DFT results

| crystal | symmetry | system | functional | remark | result |
|---|---|---|---|---|---|
| Mg$_{3}$Se$_{2}$S | Pm | - | mBJ | - | hole effective mass m$_{h}$* harmonically averaged over directions 0.944 mₑ |
| Al2TeO6 | P-31m | -1.5% biaxial strain in the (11-20) plane | DFT (r2SCAN) | - | hole effective mass m$_{h}$* harmonically averaged over directions 0.991 mₑ; E(ε) − E(0) 7.344 meV per atom; mean in-plane stress σ$_{∥}$ (positive = tensile) -8.327 GPa |
| ScSeF | C2/m | - | r²SCAN+D3(BJ) | - | hole effective mass m$_{h}$* harmonically averaged over directions 0.733 mₑ; G$_{VRH}$ 29.27 GPa; isotropic Young's modulus in the Voigt–Reuss–Hill (VRH) scheme 78.14 GPa; Poisson's ratio (Voigt–Reuss–Hill average) 0.335 |
| Li2N2C2SO | Pm | - | r²SCAN+D3(BJ) | doubtful | hole effective mass m$_{h}$* harmonically averaged over directions 1.017 mₑ |
| chalcopyrite silver aluminum diselenide | I$\bar{4}$2d | - | DFT-PBEsol | - | hole effective mass m$_{h}$* harmonically averaged over directions 0.331 mₑ |
| IrBiSe | P213 | +1.6% uniaxial strain along [111] | DFT-PBEsol | - | hole effective mass m$_{h}$* harmonically averaged over directions 0.335 mₑ; E(ε) − E(0) 2.675 meV per atom; longitudinal stress in uniaxial tension (+) or compression (−) 2.615 GPa |
| C$_{3}$H$_{9}$ClSi | P2$_{1}$/m | at 0.5 GPa | BLYP+D3 | doubtful | hole effective mass m$_{h}$* harmonically averaged over directions 2.034 mₑ |
| Ga$_{5}$C$_{3}$N | P6$_{3}$mc | - | DFT (r2SCAN) | - | hole effective mass m$_{h}$* harmonically averaged over directions 0.454 mₑ; G$_{VRH}$ 104.5 GPa; isotropic Young's modulus in the Voigt–Reuss–Hill (VRH) scheme 255.8 GPa; C$_{11}$ 331.2 GPa; C$_{12}$ 111.0 GPa |
| In3VO7 | R3m | - | DFT-PBEsol | - | hole effective mass m$_{h}$* harmonically averaged over directions 2.436 mₑ |
| LaBaS$_{2}$Cl | P4/nmm | - | DFT (r2SCAN) | doubtful: the gap is so narrow that the bands may be inverted | hole effective mass m$_{h}$* harmonically averaged over directions 1.030 mₑ |
| trifluorophosphine sulfide | Pmn2$_{1}$ | at 2 GPa | vdW-DF-cx | - | hole effective mass m$_{h}$* harmonically averaged over directions 1.832 mₑ |
| LiH$_{3}$N$_{3}$C$_{3}$Se$_{3}$Cl | R3m | - | DFT (r2SCAN) | - | hole effective mass m$_{h}$* harmonically averaged over directions 1.035 mₑ |